DFT results

Q: What does HSE06+SOC give for Ag<sub>3</sub>SbS<sub>4</sub> in Pmn2<sub>1</sub>?
A: The intrinsic a-axis thermopower at 600 K is -579 μV/K, the Seebeck coefficient along b at zero doping and T = 600 K is -825 μV/K and the intrinsic Seebeck coefficient along the c axis at 600 K is -790 μV/K.

Task: estimate the DFT-r2SCAN result for Zr6RhPt in I4/mmm.
Answer: zz component of the Pt electric-field-gradient tensor in its principal axis system -15.5 ×10²¹ V/m² and electric field gradient asymmetry η at the platinum nucleus 0.00

Task: estimate the DFT-r2SCAN result for Y2PtCu3 in Pmm2.
Answer: zz component of the Pt electric-field-gradient tensor in its principal axis system 22.8 ×10²¹ V/m² and electric field gradient asymmetry η at the platinum nucleus 0.17

Task: estimate the HSE06+SOC result for free holes in AgHgSbSe<sub>2</sub> in P2<sub>1</sub>/m.
Answer: thermoelectric power (TEP) at 600 K with doping of 1e+18 per cubic centimetre 30 μV/K